First-principles data

## hexagonal Sr₂Ge₃Al (P6̄m2, hexagonal)
r²SCAN+SOC results
ΔHf: -0.51 eV per atom